Simulation summary

Compound	Symmetry	Case	Theory	Remark	Result
FeO6Pb2Ta	P4/mmm	cell parameters taken from Ba2FeTaO6	GGA-PBE	doubtful: the average over energy may be far from the value at the Fermi level itself, and can even change the other way	electronic density of states near the Fermi level (within about 0.2 eV) 0.246 states/eV per atom; spin polarisation of the electronic states near the Fermi level -59.08 %
ordered AlTe0.5Se0.5	R3m	-	LDA	-	CBM effective mass 0.33 m_0
AlAs3In3P	R3m	under biaxial strain of +1.5% in the (0001) plane	LDA	doubtful: the gap is so narrow that the bands may be inverted	CBM effective mass 0.02 m_0
AlB2InN4	P3m1	-	GGA-PBEsol	-	ρ 4.933 g/cm³; average distance from each atom to its closest neighbor 1.672 Å; length of lattice vector a 2.938 Å; c 9.885 Å; average B-site bond length (4 nearest neighbors) 1.704 Å